{"formula": "low-density a-InGaZnO4 model with ρ = 5.24 g·cm⁻³", "case": "O atom (bonded to 1 In, 1 Ga and 1 Zn; 3.47 Å from the defect) at interstitial H (charge +1; as a hydroxyl; nearest metals In at 2.6 Å, Zn at 2.7 Å, Zn at 2.7 Å, Zn at 2.7 Å and Ga at 3.3 Å)", "xc": "HSE06 on r2SCAN geometries", "remark": "such values missed their lab check; a learned potential made the glass", "quadrupole coupling C_Q of ¹⁷O [MHz]": 4.48}